We ran HSE06@PBE on monoclinic ordered SnS₀.₇₅Se₁.₂₅ (space group Cm, no. 8) and found that its calculated band gap is 1.30 eV.

When cubic spinel CdCr₂O₄ (ferromagnetic) is calculated with PBE, the largest on-site spin moment is 3.109 Bohr magnetons.